Within LAK on r2SCAN geometries, a hydroxyl's H at an O vacancy holding two H (charge +2) in amorphous In-Zn oxide (In:Zn = 1:5) (remark: such values missed their lab check, which had only other elements; a learned potential made the glass; some sites include a lasting rearrangement of the glass) is found to have a size of the quadrupole coupling C_Q of ²H (mean over 6 sites) of 0.198 MHz, a size of the quadrupole coupling C_Q of ²H (lowest of 6 sites) of 0.134 MHz, a size of the quadrupole coupling C_Q of ²H (highest of 6 sites) of 0.278 MHz and a scatter (1σ) of the size of the quadrupole coupling C_Q of ²H (over 6 sites) of 0.056 MHz.
A hydroxyl's H at interstitial H (charge +1) in amorphous multicomponent oxide with In, Ga and Zn cations in a mole ratio of 10:1:1 was studied in HSE06 on r2SCAN geometries (remark: such values missed their lab check, which had only other elements; a learned potential made the glass; some sites aren't minima in HSE06; some sites include a lasting rearrangement of the glass), where its size of the quadrupole coupling C_Q of ²H (mean over 28 sites) equals 0.239 MHz, its size of the quadrupole coupling C_Q of ²H (lowest of 28 sites) equals 0.112 MHz, its size of the quadrupole coupling C_Q of ²H (highest of 28 sites) equals 0.301 MHz, its scatter (1σ) of the size of the quadrupole coupling C_Q of ²H (over 28 sites) equals 0.051 MHz, its size of the quadrupole coupling C_Q of ²H (mean over the 6 sites where its O is bonded to 2 In) equals 0.266 MHz and its size of the quadrupole coupling C_Q of ²H (mean over the 7 sites where its O is bonded to 2 In and 1 Zn) equals 0.235 MHz.
Within r²SCAN, an H on metal at an O vacancy holding two H (charge +2) in a-In-Zn-O (cation ratio In:Zn = 1:3) (remark: such values missed their lab check, which had only other elements; a learned potential made the glass) is found to have a size of the quadrupole coupling C_Q of ²H (mean over 7 sites) of 0.047 MHz, a size of the quadrupole coupling C_Q of ²H (lowest of 7 sites) of 0.037 MHz, a size of the quadrupole coupling C_Q of ²H (highest of 7 sites) of 0.068 MHz and a scatter (1σ) of the size of the quadrupole coupling C_Q of ²H (over 7 sites) of 0.010 MHz.
An H on metal at an O vacancy holding one H (charge +1) in amorphous In-Ga oxide (In:Ga = 1:1) was studied in HSE06 on r2SCAN geometries (remark: such values missed their lab check, which had only other elements; a learned potential made the glass; some sites aren't minima in HSE06; some sites include a lasting rearrangement of the glass), where its size of the quadrupole coupling C_Q of ²H (mean over the 14 sites where it's bonded to 1 In and 1 Ga) equals 0.072 MHz.
A hydroxyl's H at interstitial H (charge +1) in a-Ga-Zn-O (cation ratio Ga:Zn = 1:1) was studied in HSE06 on r2SCAN geometries (remark: such values missed their lab check, which had only other elements; a learned potential made the glass; some sites include a lasting rearrangement of the glass), where its size of the quadrupole coupling C_Q of ²H (mean over the 9 sites where its O is bonded to 1 Ga and 2 Zn) equals 0.214 MHz and its size of the quadrupole coupling C_Q of ²H (mean over the 5 sites where its O is bonded to 3 Zn) equals 0.271 MHz.
Within r²SCAN, an H on metal at interstitial H (charge -1) in amorphous multicomponent oxide with In, Ga and Zn cations in a mole ratio of 5:1:6 (remark: such values missed their lab check, which had only other elements; a learned potential made the glass; some sites include a lasting rearrangement of the glass; most sites probably have a lower form) is found to have a size of the quadrupole coupling C_Q of ²H (mean over 28 sites) of 0.051 MHz, a size of the quadrupole coupling C_Q of ²H (lowest of 28 sites) of 0.014 MHz, a size of the quadrupole coupling C_Q of ²H (highest of 28 sites) of 0.074 MHz, a scatter (1σ) of the size of the quadrupole coupling C_Q of ²H (over 28 sites) of 0.014 MHz, a size of the quadrupole coupling C_Q of ²H (mean over the 3 sites where it's bonded to 2 In) of 0.064 MHz and a size of the quadrupole coupling C_Q of ²H (mean over the 8 sites where it's bonded to 1 In and 1 Zn) of 0.053 MHz.
Within r²SCAN, an H on metal at an O vacancy holding one H (charge -1; with two electrons trapped on metals) in amorphous InGaZnO4 generated with a cooling rate of 270 K/ps (remark: such values missed their lab check, which had only other elements; a learned potential made the glass; most sites may ionize in a larger cell; some sites aren't minima in HSE06; some sites include a lasting rearrangement of the glass; most sites are probably less stable than at charge +1) is found to have a size of the quadrupole coupling C_Q of ²H (mean over the 3 sites where it's bonded to 2 Zn) of 0.068 MHz.
Within r²SCAN, an H on metal at an O vacancy holding two H (charge 0) in amorphous In-Ga-Zn oxide (In:Ga:Zn = 4:1:1) (remark: such values missed their lab check, which had only other elements; a learned potential made the glass; some sites include a lasting rearrangement of the glass) is found to have a size of the quadrupole coupling C_Q of ²H (mean over 14 sites) of 0.051 MHz, a size of the quadrupole coupling C_Q of ²H (lowest of 14 sites) of 0.016 MHz, a size of the quadrupole coupling C_Q of ²H (highest of 14 sites) of 0.077 MHz, a scatter (1σ) of the size of the quadrupole coupling C_Q of ²H (over 14 sites) of 0.019 MHz, a size of the quadrupole coupling C_Q of ²H (mean over the 7 sites where it's bonded to 2 In) of 0.059 MHz and a size of the quadrupole coupling C_Q of ²H (mean over the 3 sites where it's bonded to 3 In) of 0.028 MHz.
Within LAK on r2SCAN geometries, a hydroxyl's H at interstitial H (charge +1) in amorphous Ga2O3 (remark: such values missed their lab check, which had only other elements; a learned potential made the glass; some sites include a lasting rearrangement of the glass) is found to have a size of the quadrupole coupling C_Q of ²H (mean over 31 sites) of 0.239 MHz, a size of the quadrupole coupling C_Q of ²H (lowest of 31 sites) of 0.137 MHz, a size of the quadrupole coupling C_Q of ²H (highest of 31 sites) of 0.294 MHz, a scatter (1σ) of the size of the quadrupole coupling C_Q of ²H (over 31 sites) of 0.046 MHz, a size of the quadrupole coupling C_Q of ²H (mean over the 26 sites where its O is bonded to 2 Ga) of 0.241 MHz and a size of the quadrupole coupling C_Q of ²H (mean over the 5 sites where its O is bonded to 3 Ga) of 0.228 MHz.
Within LAK on r2SCAN geometries, an H on metal at an O vacancy holding two H (charge 0) in amorphous In-Ga oxide (In:Ga = 1:5) (remark: such values missed their lab check, which had only other elements; a learned potential made the glass; some sites include a lasting rearrangement of the glass) is found to have a size of the quadrupole coupling C_Q of ²H (mean over the 4 sites where it's bonded to 1 In and 1 Ga) of 0.066 MHz.
A hydroxyl's H at interstitial H (charge -1; with two electrons trapped on metals) in amorphous multicomponent oxide with In, Ga and Zn cations in a mole ratio of 2:1:2 was studied in HSE06 on r2SCAN geometries (remark: such values missed their lab check, which had only other elements; a learned potential made the glass; most sites may ionize in a larger cell; some sites aren't minima in HSE06; most sites include a lasting rearrangement of the glass; most sites are probably less stable than at charge +1), where its size of the quadrupole coupling C_Q of ²H (mean over 30 sites) equals 0.235 MHz, its size of the quadrupole coupling C_Q of ²H (lowest of 30 sites) equals 0.141 MHz, its size of the quadrupole coupling C_Q of ²H (highest of 30 sites) equals 0.312 MHz, its scatter (1σ) of the size of the quadrupole coupling C_Q of ²H (over 30 sites) equals 0.049 MHz, its size of the quadrupole coupling C_Q of ²H (mean over the 3 sites where its O is bonded to 2 In) equals 0.263 MHz and its size of the quadrupole coupling C_Q of ²H (mean over the 3 sites where its O is bonded to 2 In and 1 Ga) equals 0.199 MHz.
Within r²SCAN, a hydroxyl's H at interstitial H (charge +1) in a-In-Zn-O (cation ratio In:Zn = 2:1) (remark: such values missed their lab check, which had only other elements; a learned potential made the glass; some sites aren't minima in HSE06; some sites include a lasting rearrangement of the glass) is found to have a size of the quadrupole coupling C_Q of ²H (mean over 32 sites) of 0.234 MHz, a size of the quadrupole coupling C_Q of ²H (lowest of 32 sites) of 0.143 MHz, a size of the quadrupole coupling C_Q of ²H (highest of 32 sites) of 0.303 MHz, a scatter (1σ) of the size of the quadrupole coupling C_Q of ²H (over 32 sites) of 0.040 MHz, a size of the quadrupole coupling C_Q of ²H (mean over the 5 sites where its O is bonded to 2 In) of 0.211 MHz and a size of the quadrupole coupling C_Q of ²H (mean over the 10 sites where its O is bonded to 2 In and 1 Zn) of 0.227 MHz.